compound, space group, system, method, remark, result
monoclinic ZrO2, P21/c, "Re on Zr's site, in its lowest form at each charge", DD-r²SCAN, not checked against measurements, "trap level Et − Ev (+/2+) 2.23 eV; rate of change with pressure of ET − EV for the (+2/+1) level 1 meV/GPa; pressure coefficient of the (+2/+1) transition level relative to the conduction band, as depth below the CBM 1 meV/GPa"
Cl atom loss from gas-phase SiClBrI2⁻ to give SiBrI2⁻, -, -, ωB97M-V//ωB97X-D3(BJ), not checked against measurements, fragmentation energy at 0 K 2.70 eV